First-principles data

## orthorhombic ordered In0.6Al0.4P in Imm2
DFT-LDA results
m_e*: 0.11 m_e